formula & case & method & remark & ⁷¹Ga quadrupole coupling constant (C_Q) [MHz] \\
\hline
amorphous InGaZnO4 & Ga atom (bonded to 4 O at 1.82 to 1.86 Å), defect-free, quenched sample 5 & r2SCAN with semicore states & such values missed their lab check; a learned potential made the glass & 12.0 \\